r2SCAN+rVV10 run on Si(100)-(2×1):H with one H per dimer atom, etch step (*Si)2(*SiH)Si• + SF6(g) → (*Si)2(*SiH)SiF + SF5(g) (the dangling bond taking F from SF6), simulation cell of 1.18 nm² finished: bond length d_Si–F in the product for the bond formed in the reaction = 1.62 Å